Calculated properties

r²SCAN+rVV10 run on CrVO4 [Cc, no. 9] finished: calculated density = 4.71 g cm⁻³, energy relative to competing phases = 20 meV atom⁻¹, cohesive energy = 5.86 eV/atom
PBE run on YAlSi [Cmcm, no. 63] finished: calculated density = 4.05 g cm⁻³, energy relative to competing phases = -4 meV atom⁻¹, cohesive energy = 4.70 eV/atom, total density of states (TDOS) at EF = 0.31 per eV per atom